Computed values

[HSE06 with independent particles] NaCaTiTaO6 (space group P21), wavelength: 365: absorption coefficient α at λ = 365 nm from the HSE06 band structure = 0 per μm, ε∞ (HSE06-IPA) = 4.27, Abbe number from the HSE06 band structure = 25.1